Calculated properties

SrZnSi2O6 [C2/c]; DFT (PBEsol); calculated density 4.347 g/cm³; average nearest-neighbor distance 1.755 angstrom; length of lattice vector a 9.896 angstrom; cell parameter along the b axis 9.245 angstrom; unit-cell edge length c 5.279 angstrom; interaxial angle β in the conventional cell 105.1 deg